| Crystal | Space group | System | Theory | Result |
|---|---|---|---|---|
| HgZn2SeTe2 | P3m1 | +3% biaxial strain in the (10-10) plane | r2SCAN | lowest Γ-point phonon frequency excluding acoustic modes (imaginary reported as negative) 27.14 cm-1 |
| orthorhombic SnAg2Au | Pmm2 | +0.8% (010) biaxial strain | PBEsol | electronic density of states near the Fermi level (within about 0.2 eV) 0.291 states/eV per atom; ΔE vs. the undeformed cell 0.930 meV per atom; ⟨σ∥⟩ (tension positive) 0.994 GPa |